DFT results

r2SCAN+U+rVV10 run on CuGa2O12Si4 (C2) finished: bulk modulus = 60 GPa